Simulation summary

crystal	space group	system	method	distance from the W atom to its nearest neighbour, Te (charge +3) [Å]	distance from the W atom to its nearest neighbour, Sb (charge +2) [Å]
Bi3SbTe6	R-3m	interstitial W, an ordered alloy	r²SCAN+rVV10	2.81	2.74